Calculated properties

## Si dangling bond (backed by two Ge and one O) with added OH near the interface of HfO2/SiO2 on Si0.75Ge0.25(001) strained to Si, d = 0.4 Å from interface 4 into Si0.75Ge0.25, lower Si0.75Ge0.25(001)/SiO2 interface
hybrid DFT (HSE06) results
remark: one site in one model; shallow levels aren't counted; a lower structure may be missing
stable charge across the gap of Si0.75Ge0.25: 0.00 e

## Ge vacancy near the SiO2/strained Si0.75Ge0.25(001) interface (in-plane lattice parameter of Si), 0.5 Å from interface 1 on the Si0.75Ge0.25 side, at a site with 1 Ge and 3 Si nearest neighbours
TASK results
remark: one site in one model; shallow levels aren't counted; includes a wider rearrangement of the stack
stable charge across the gap of Si0.75Ge0.25: 0.00 e